DFT results

Task: estimate the r²SCAN result for YPtCuSi2 [P4/nmm].
Answer: unscreened Drude plasma energy 5.45 eV, minimum principal-axis bare plasma energy ħω_p,min 4.42 eV, lowest plasmon excitation energy 17.39 eV, negative of the ratio of the real to the imaginary part of the permittivity at 633 nm 0.05, absorptance averaged over the solar spectrum in the opaque limit 43 % and light transmittance τ_v of a 10 nm layer 35 %

Q: What does r2SCAN+rVV10 give for C8H5NiS3Se2 [P21, #4]?
A: The centroid of the occupied Se 4p PDOS (E_VBM = 0) is -3.22 eV, the S 3p orbital occupancy per atom is 4.0 and the centroid of the occupied S 3p PDOS (E_VBM = 0) is -4.15 eV.

Q: What does r2SCAN+U give for Ni2PdF6 [P42/mnm, #136]?
A: The elastic constant C11 is 125 GPa, the elastic constant C12 is 114 GPa, the elastic constant C13 is 92.0 GPa, the elastic constant C33 is 201 GPa, the elastic constant C44 is 31.0 GPa and the elastic constant C66 is 95.0 GPa.

Q: What does r²SCAN give for Ti4AuC2 [Cmcm, #63]?
A: The mean atomic volume is 13.4 Å³/atom.